Calculated properties

We ran r2SCAN on an extra Ag atom in amorphous Ga2O3 (charge +2, mean over cells' lowest sites) (remark: a learned potential made the glass) and found that its net Bader charge of Ag is 0.94 e and its total magnetic moment is 1 μ_B.